First-principles data

crystal	case	functional	remark	core-level In 3d binding-energy shift (relative to its element's mean in the defect-free film) [eV]
underdense amorphous InGaZnO4 of density 5.53 g/cm³	In atom (with a share of the trapped electrons; neighbours O at 2.11, 2.13 and 2.41 Å; nearest metal Zn at 2.61 Å; 4.38 Å from the defect) at interstitial H (charge -1; as a hydroxyl; nearest metals Zn at 2.5 Å, Zn at 2.5 Å, Zn at 2.7 Å, Zn at 3.2 Å and Zn at 3.6 Å)	HSE06 ΔSCF on r2SCAN geometries	not checked against measurements; a learned potential made the glass; it may ionize in a larger cell; metals trap two of the electrons, and in HSE06 such forms are almost never as stable as charge +1; includes a lasting rearrangement of the glass; without the cell's charged background, about 0.2 eV higher per unit of positive charge	-0.87